r²SCAN gives ZrTi3Si4 (Cm) (+2% uniaxial strain parallel to [100]) a maximum first-shell bond length around zirconium of 2.891 Å and a strain averaged over the two transverse directions of -0.504 %.
r2SCAN+D3(BJ) gives HfZrTiS6 (Cm) (-1.2% uniaxial strain along [010]) a maximum first-shell bond length around zirconium of 2.583 Å and a strain averaged over the two transverse directions of 0.224 %.